Computed values

tetragonal AlB2As3 in #119 (at a pressure of 10 GPa) was studied in HSE06, where its computed energy band gap equals 1.2 eV.